Computed values

| compound | symmetry | system | method | remark | result | measured |
|---|---|---|---|---|---|---|
| Li$_{2}$NbO$_{6}$Ta | No. 123 | - | PBEsol | doubtful | hole eff. mass (directional harmonic avg.) 1.786 m_0 | - |
| O$_{2}$SnZn | No. 99 | - | PBE | doubtful | hole eff. mass (directional harmonic avg.) 1.145 m_0 | - |
| Al$_{2}$GaIn$_{2}$N$_{5}$ | No. 160 | - | r2SCAN | - | hole eff. mass (directional harmonic avg.) 0.534 m_0 | - |
| Cd$_{6}$S$_{3}$Se$_{2}$Te | No. 8 | biaxial ε$_{∥}$ = +0.5%, (001) plane | PBE | doubtful | hole eff. mass (directional harmonic avg.) 0.252 m_0 | - |
| 21R-silicon carbide | - | biaxial ε$_{∥}$ = +2.4%, (0001) plane | GFN1-xTB (tight binding) | - | hole eff. mass (directional harmonic avg.) 0.754 m_0 | unstrained SiC (phase not stated): hole mass 1 m_e (mean value) |
| SnGeO2 | P4/nmm | - | LAK | - | hole eff. mass (directional harmonic avg.) 3.525 m_0 | - |
| HgPb$_{3}$S$_{3}$Se | No. 6 | - | PBE | - | hole eff. mass (directional harmonic avg.) 0.302 m_0 | - |
| BrGeI$_{2}$Rb | No. 8 | +3.6% [001] uniaxial strain, lateral dimensions fixed | PBE | - | hole eff. mass (directional harmonic avg.) 0.359 m_0; uniaxial stress (+ tensile, − compressive) 0.406 GPa | - |
| Ge$_{6}$Si$_{5}$Sn | No. 5 | +2% biaxial strain in (010), no Poisson relaxation | PBE | doubtful: the gap is so narrow that the bands may be inverted | hole eff. mass (directional harmonic avg.) 0.052 m_0 | - |
| Ge$_{2}$HfO$_{8}$Zr | No. 3 | +2.25% [010]/[001] shear strain | PBEsol | doubtful | hole eff. mass (directional harmonic avg.) 1.665 m_0 | - |
| CrSi2 | P6422 | -2.4% uniaxial strain along [0001] | PBEsol | - | hole eff. mass (directional harmonic avg.) 1.066 m_0; total energy per atom referenced to zero strain 8.789 meV atom⁻¹; uniaxial stress (+ tensile, − compressive) -10.25 GPa | unstrained CrSi2 (C40, P6222): hole mass 3.2 m_e (density-of-states) |
| GeO$_{8}$Si$_{2}$Sn | No. 71 | under 6 GPa pressure | mBJ | - | hole eff. mass (directional harmonic avg.) 1.512 m_0 | - |
| O$_{8}$Ti$_{3}$Zr | No. 65 | - | LDA | - | hole eff. mass (directional harmonic avg.) 2.425 m_0 | - |
| Pb2HfTiO6 | R3m | - | PBEsol | - | hole eff. mass (directional harmonic avg.) 0.621 m_0; relative energy E$_{rel}$ (reference: Imm2 structure) -0.46 meV atom⁻¹ | - |
| Ge$_{2}$InNbO$_{6}$ | No. 123 | - | PBE | - | hole eff. mass (directional harmonic avg.) 1.038 m_0 | - |
| HfMg$_{4}$O$_{8}$Zr | No. 12 | - | rVV10 | doubtful | hole eff. mass (directional harmonic avg.) 1.831 m_0 | - |